{"formula": "rutile GeO2", "sg": "P42/mnm", "case": "Cu on Ge's site, in its lowest form at each charge", "xc": "HSE06 hybrid DFT", "remark": "the supercell may bias an open shell's anisotropy; not checked against measurements", "formation energy change ΔE_form at the VBM for defect charge -1 and a -1.5% hydrostatic change in cell volume [meV]": 52, "formation energy change ΔE_form at the VBM for defect charge -1 and a +1.5% hydrostatic change in cell volume [meV]": -52, "E_form(ε_biax = -2%) − E_form(ε_biax = 0), (001) plane, q = -1, E_F = E_V [meV]": 86, "E_form(ε_biax = +2%) − E_form(ε_biax = 0), (001) plane, q = -1, E_F = E_V [meV]": -52, "ΔE_f (q = -1, E_F = E_VBM) at -1% strain under uniaxial stress along [100] [meV]": 15, "ΔE_f (q = -1, E_F = E_VBM) at +1% strain under uniaxial stress along [100] [meV]": -4}
{"formula": "a C dangling bond (backed by three C, a C on a Si site of the top layer) near the interface of SiO2 on the polar faces of 4H-SiC (model 4)", "case": "0.9 Å into the 4H-SiC from interface 1, the Si face, (0001), of 4H-SiC against SiO2, total charge 0, reaction: C• + H2 → C-H + H", "xc": "LC-ωPBE", "remark": "one path at one site in one model; the same calculation in HSE06 missed its lab check", "E_IS relative to neutral DB + H₂(g) [eV]": 0.19, "E_TS relative to neutral DB + H₂(g) [eV]": 0.79, "formation energy of the final state from the neutral dangling bond and gas-phase H₂ [eV]": 0.46, "ΔE_rxn (separated reactants → separated products) [eV]": 0.34}
{"formula": "non-crystalline InGaZnO₄", "case": "O atom (bonded to 2 Ga and 1 Zn; 3.71 Å from the defect) at an O vacancy (charge 0; the missing O was bonded to 2 Ga and 1 Zn; nearest metals Ga at 1.6 Å, Ga at 1.6 Å, Zn at 2.0 Å, Zn at 3.8 Å and In at 3.8 Å)", "xc": "HSE06 on r²SCAN geometries", "remark": "such values missed their lab check; a learned potential made the glass", "oxygen-17 quadrupolar coupling C_Q [MHz]": 4.88}
{"formula": "bond-switch-generated a-SiO₂ of normal density", "case": "one He atom, most favorable site in one cell, center to nearest glass atom 3.07 Å before insertion, shortest contact after insertion 3.08 Å for He–O", "xc": "r²SCAN+rVV10", "remark": "not checked against measurements; the glass is a bond-switching model", "binding energy of the dissolved species in the host (free gas as zero, negative if bound) [eV]": -0.04, "ZPE correction to the solution energy [eV]": 0.01}
{"formula": "tetragonal (P42/nmc) Hf₀.₅Zr₀.₅O₂ doped with 6.25 at.% Ge (cation basis)", "case": "in-plane lattice fixed to the polar phase's (001) plane at -1% biaxial strain, most stable orientation of this phase, one Hf₁₅Zr₁₅Ge₂O₆₄ special quasirandom structure", "xc": "r²SCAN+rVV10", "effective coordination number of O": 3.0, "average bond length of O [Å]": 2.091}
{"formula": "short-circuited NiAl/BaTiO₃/NiAl (001) heterostructure with Ni-terminated NiAl and with BaTiO₃ in the tetragonal P4mm phase", "case": "film: 17 cation layers, termination: BaO, electrodes: NiAl (CsCl prototype) strained to the film, model: abrupt single-domain, layer order: interface to interface in the direction of P", "xc": "r²SCAN+rVV10", "remark": "not checked against measurements", "average Bader charge of the cations in cation plane 7 [e]": 1.56, "average Bader charge of the cations in cation plane 8 [e]": 2.29, "average Bader charge of the cations in cation plane 9 [e]": 1.56, "average Bader charge of the cations in cation plane 10 [e]": 2.29, "average Bader charge of the cations in cation plane 11 [e]": 1.56, "average Bader charge of the cations in cation plane 12 [e]": 2.29}
{"formula": "the first intermediate in the aqueous cleavage of the Zr-O bond of Zr(OH)3-OZr(OH)3 (a cluster model of ZrO2) by HO2⁻ (keeping its O-O bond)", "case": "3 further explicit waters, etchant at 1 mol/L, a path on which the metal first binds the new group; at this point: with the bond whole and a new group other than water on the metal", "xc": "ωB97M-V/SMD//B3LYP-D4", "Zr–O(leaving group) Wiberg bond index": 0.69, "IAO net charge q(Zr) of the central atom [e]": 1.67, "IAO atomic charge on the departing O atom [e]": -0.85}
{"formula": "H-passivated Si(100)-2×1 with each dimer atom bonded to one H", "case": "reaction PH2(tBu) → PH2* + tBu* (opening one of the surface's Si-Si bonds; PH2(tBu) = (tert-butyl)phosphine), in-plane cell area 1.18 nm², pressure of the gas 10 Pa", "xc": "transition-state theory on r²SCAN+rVV10", "remark": "this method missed its lab check on sticking probabilities; with estimated vibrations", "log₁₀ of the net reaction rate per surface site (s⁻¹) at 150 °C, side reactions ignored": -22.0, "log₁₀ of the net reaction rate per surface site (s⁻¹) at 250 °C, side reactions ignored": -17.8, "log₁₀ of the net reaction rate per surface site (s⁻¹) at 350 °C, side reactions ignored": -14.9, "log₁₀ of the net reaction rate per surface site (s⁻¹) at 450 °C, side reactions ignored": -12.9}
{"formula": "amorphous Si₃N₄ surface with 4.3 NH₂ nm⁻² and 4.3 NH nm⁻²", "case": "reaction [CH3O3S]* + Hf(NMe2)4 → NMe2* + [CH3O3S]Hf(NMe2)3 (Hf(NMe2)4 = tetrakis(dimethylamido)hafnium) at a full inhibitor layer of methanesulfonic acid (bound by MeSO3H + NH2* → CH3SO3* + NH3; 3.4 per nm²), less one molecule per cell,, supercell area of 1.16 nm²", "xc": "rev-vdW-DF2//r²SCAN+rVV10", "remark": "not checked against measurements; its edge-sharing tetrahedra may be unusually reactive; one patch of a glass that a learned potential made; the separated products may be too high; the slab has a lower form", "energy of the separated products relative to the separated reactants [eV]": -0.57}
{"formula": "amorphous In-Ga-Zn oxide (In:Ga:Zn = 2:1:2)", "case": "O atom (bonded to 1 In, 1 Ga and 2 Zn; 2.72 Å from the defect) at an O vacancy holding one H (charge -1; as H on metal; the missing O was bonded to 1 In, 1 Ga and 1 Zn; nearest metals Ga at 1.8 Å, Zn at 2.0 Å, In at 2.5 Å, Zn at 3.0 Å and Zn at 3.3 Å)", "xc": "LAK on r²SCAN geometries", "remark": "such values missed their lab check; a learned potential made the glass; it may ionize in a larger cell; metals trap two of the electrons, and in HSE06 such forms are almost never as stable as charge +1; includes a lasting rearrangement of the glass", "oxygen-17 quadrupolar coupling C_Q [MHz]": -2.73}
{"formula": "Al(CH₃)ClF adspecies on the Al termination of RuAl(100)", "xc": "rev-vdW-DF2", "Al–Cl bond distance in the adsorbate [Å]": 2.32, "Al–F bond distance in the adsorbate [Å]": 1.85}
{"formula": "electron-impact fragmentation of free [AlH₃]2 into the AlH₃⁺ cation and the AlH₃⁻ anion", "xc": "B2GP-PLYP-D3(BJ)//ωB97X-D3(BJ)", "remark": "not checked against measurements", "thermochemical threshold E_th(0 K) [eV]": 11.49}
{"formula": "isolated Ta adatom on Ru(0001) at an A step (square microfacet)", "xc": "r²SCAN+rVV10", "remark": "this method missed its lab check on barriers; the slab's magnetism may be an artefact", "E_d on the upper terrace (hop mechanism) [eV]": 0.502, "diffusion barrier for hopping along the lower step edge [eV]": 0.966, "activation energy for hopping down over the step edge, starting at the upper edge [eV]": 1.190, "additional step-edge barrier for hopping down, taken as descent saddle energy minus terrace saddle energy [eV]": 1.091, "step-edge exchange barrier for downward transport, referenced to the adatom at the upper edge [eV]": 0.268, "Ehrlich–Schwoebel barrier for exchange (step-descent saddle energy minus terrace saddle energy) [eV]": 0.168}
{"formula": "isolated Mo adatom on Mo(110) with in-surface Si at a concentration of 1/4 ML", "xc": "DFT (PBEsol)", "remark": "not checked against measurements; the added element's arrangement is assumed", "minimum activation energy for surface diffusion by hopping [eV]": 0.880, "adatom–substrate atom exchange barrier [eV]": 0.818}
{"formula": "aqueous [AuCl(OH)(H2O)2]⁺", "case": "square planar, singlet", "xc": "ωB97M-V/SMD//B3LYP-D4 with 12 explicit outer waters", "summed IAO partial charge of the outer waters [e]": 0.43}
{"formula": "the reaction Co(CO)3* → Co(CO)2* + CO* on Si-terminated CoSi2(111)", "xc": "harmonic transition-state theory on r²SCAN+rVV10//rev-vdW-DF2", "remark": "the same calculation in rev-vdW-DF2 missed its lab check on barriers; no saddle, as the path falls straight to the products", "base-10 logarithm of the forward reaction rate constant in s⁻¹ at 200 °C": 11.9, "base-10 logarithm of the forward reaction rate constant in s⁻¹ at 300 °C": 11.9, "base-10 logarithm of the forward reaction rate constant in s⁻¹ at 400 °C": 11.9, "log10 of the reverse rate constant in s⁻¹ at 300 °C, per site at unit coverages": 0.2}
{"formula": "TiO₂:Sc,Sb (rutile, 2 Sc_Ti + 2 Sb_Ti in 8 f.u.)", "case": "lowest arrangement found, stress-free, space group C2/m, the ideal rutile cell's axes a ≤ b, single domain at 0 K and fixed strain", "xc": "r²SCAN+rVV10 with PBEsol's Born charges and ε∞", "remark": "this method missed its lab check; undoped rutile TiO2 comes out much too soft", "smallest principal component of the static permittivity tensor": 31.8, "middle eigenvalue of the static dielectric tensor": 35.3, "largest eigenvalue of the static dielectric tensor": 59.2}
{"formula": "w-Al₀.₆₇Sc₀.₃₃N:Ga with Ga at 16.7% of cation sites", "case": "(0001) film, in-plane biaxial strain 0%, a single quasi-random Al₂₄Sc₁₆Ga₈N₄₈ configuration", "xc": "DFT-LDA", "remark": "the same calculation in r2SCAN+rVV10 missed its lab check", "optical dielectric constant normal to the c-axis": 5.55, "high-frequency dielectric constant parallel to the c axis": 5.84}
{"formula": "WC (tungsten carbide)", "sg": "P6̄m2", "case": "self-supporting film (orientation (0001), thickness 0.43 nm), atomic layers: 3, termination: W on both faces", "xc": "RPBE on rescaled r²SCAN geometries", "remark": "not checked against measurements", "excess energy with respect to bulk at 0 K with metallic tungsten as the reference for surplus atoms [eV per atom]": 0.953, "surface energy per nominal area at 0 K (excess atoms referenced to W metal) [J/m²]": 3.07}
{"formula": "bond cleavage in CH₃NH* yielding CH₃* and NH* on a hexagonal MoSi₂(101̄1) surface terminated by Si atoms", "xc": "harmonic transition-state theory on RPBE//rev-vdW-DF2", "base-10 logarithm of the forward reaction rate constant in s⁻¹ at 200 °C": -9.9, "base-10 logarithm of the forward reaction rate constant in s⁻¹ at 300 °C": -5.8, "base-10 logarithm of the forward reaction rate constant in s⁻¹ at 400 °C": -2.8, "log10 of the reverse rate constant in s⁻¹ at 300 °C, per site at unit coverages": -10.3}
{"formula": "bulk FeCl2", "sg": "C2/m", "case": "etch reaction FeCl2(s) + CO(g) → FeCl2(CO)(g)", "xc": "RPBE//r²SCAN+rVV10", "remark": "only r2SCAN+rVV10 has a lab check's verdict", "overall reaction energy, normalised to the number of atoms removed [eV]": -0.04}
{"formula": "polar orthorhombic (Pca21) HfO2", "case": "(101) film at 0% biaxial strain, lowest unconstrained path found for polarization reversal in 32 formula units", "xc": "r2SCAN meta-GGA", "remark": "not checked against measurements", "transition-state energy for polarization switching, relative to the initial polar state [meV per formula unit]": 65.4}
{"formula": "amorphous indium-zinc oxide (1:1 In:Zn)", "case": "O atom (bonded to 2 In and 2 Zn; 2.59 Å from the defect) at an O vacancy holding one H (charge +1; as H on metal; the missing O was bonded to 4 In; nearest metals In at 2.1 Å, In at 2.2 Å, In at 2.8 Å, Zn at 3.2 Å and In at 3.2 Å)", "xc": "r2SCAN meta-GGA", "remark": "not checked against measurements; a learned potential made the glass; includes a lasting rearrangement of the glass; without the cell's charged background, about 0.2 eV higher per unit of positive charge; with the core hole its sign may differ", "O 1s BE shift (initial state only) vs. mean O BE of the defect-free film [eV]": 0.18, "defect-induced initial-state shift in the O 1s binding energy of the same atom [eV]": -0.24}
{"formula": "β-gallium(III) oxide", "case": "substitutional phosphorus on the oxygen site (P_O), charge +2, spin 1/2, on the O site with 3 Ga at a mean 1.91 Å, about C1 symmetry, nucleus: O with 3 Ga at 1.84 to 1.99 Å, 2.87 Å from the atom with the most spin", "xc": "r²SCAN on HSE06 geometries", "remark": "this charge is never the stable one", "quadrupolar coupling constant χ of oxygen-17 [MHz]": 5.29, "spin density integrated over the atom's Voronoi cell [electrons]": 0.062}
{"formula": "zincblende boron phosphide", "case": "substitutional hafnium on the boron site (Hf_B), q = +1, Hf relaxed off-site, no electron–phonon scattering, defect density 1e20 cm⁻³", "xc": "PBEsol (partly with r²SCAN force constants) + T-matrix and Boltzmann transport", "remark": "the same calculation in r2SCAN missed its lab check on dopants that give free carriers; from a small supercell, whose images affect the defect strongly", "loss of lattice thermal conductivity (LTC) at 300 K [%]": 81, "1/κ_defective − 1/κ_pristine at 300 K [m K/kW]": 8.3}
{"formula": "non-crystalline In–Ga–Zn oxide with [In]:[Ga]:[Zn] = 4:2:3", "case": "O atom (bonded to 1 In, 1 Ga and 1 Zn; 1.86 Å from the defect) at interstitial H (charge -1; as a hydroxyl; nearest metals Ga at 2.3 Å, Zn at 2.5 Å, Zn at 2.5 Å, Zn at 2.5 Å and Ga at 2.6 Å)", "xc": "r2SCAN meta-GGA", "remark": "such values missed their lab check; a learned potential made the glass; it may ionize in a larger cell; metals trap two of the electrons, and in HSE06 such forms are almost never as stable as charge +1", "oxygen-17 quadrupolar coupling C_Q [MHz]": -3.24, "η_Q": 0.85}
{"formula": "Ga + Kr system (two neutral atoms in free space)", "case": "lowest-energy state found, with respect to the isolated atoms", "xc": "scalar-relativistic Hartree-Fock", "remark": "not checked against measurements", "interaction energy at a separation of 0.6 Å [eV]": 1019.1, "interaction energy at a separation of 0.7 Å [eV]": 573.0, "interaction energy at a separation of 0.8 Å [eV]": 331.1, "interaction energy at a separation of 0.9 Å [eV]": 203.2, "interaction energy at a separation of 1 Å [eV]": 131.3, "interaction energy at a separation of 1.1 Å [eV]": 87.98}
{"formula": "hydroxylated α-Al₂O₃(0001) with 15.3 bridging OH/nm²", "case": "reaction O-H* + Zr(NEtMe)4 → O-Zr(NEtMe)3* + HNEtMe (first ligand exchange), surface supercell of 1.37 nm²", "xc": "transition-state theory on HSE06-D3(BJ)//r²SCAN+rVV10", "remark": "r2SCAN+rVV10 missed its lab check on barriers", "log10 k_ads→TS (k in s⁻¹) at 100 °C": 7.2, "log10 k_ads→TS (k in s⁻¹) at 200 °C": 8.4, "log10 k_ads→TS (k in s⁻¹) at 300 °C": 9.1, "log10 k_ads→TS (k in s⁻¹) at 400 °C": 9.6}
{"formula": "gas-phase reaction Ti(OEt)4 + NH3 → Ti(NH2)(OEt)3 + EtOH", "xc": "CCSD(T)//PBE0-D3(BJ)", "remark": "not checked against measurements; the saddle lies below the separated products; the barrier from the reactants' complex may be much higher", "one-step activation enthalpy at 298 K relative to the separated reactants [kJ mol⁻¹]": 50.0}
{"formula": "gaseous SnMe2Cl2", "xc": "PBE0-D3(BJ)", "electric dipole moment [D]": 3.83, "HOMO level [eV]": -8.33, "calculated HOMO-LUMO energy gap [eV]": 7.32, "E_ZPVE [kJ mol⁻¹]": 196.0, "S°(298 K) [J/(mol K)]": 399, "harmonic vibrational frequency of the most intense IR band [cm^-1]": 364}
{"formula": "SiBr₃* on W(110)", "xc": "rev-vdW-DF2", "remark": "this method missed its lab check; some starts fell apart, so it may be short-lived", "E_form (ref. HBr(g), SiH₄(g), H₂(g)) [eV]": -4.65}
{"formula": "hydroxylated m-ZrO₂(1̄11), bridging OH coverage 4.5 nm⁻²", "case": "bis(ethylcyclopentadienyl)ruthenium adsorbed on a full inhibitor layer of aniline (bound by aniline + OH* → C6H6N* + H2O; 2.3 per nm²), less one molecule per cell,, in-plane cell area 1.33 nm², pressure of the gas 10 Pa", "xc": "transition-state theory on optB88-vdW//r²SCAN+rVV10", "remark": "not checked against measurements; with estimated vibrations", "log₁₀ of the equilibrium fractional surface coverage of the undissociated molecule at 250 °C, reactions excluded": -1.1}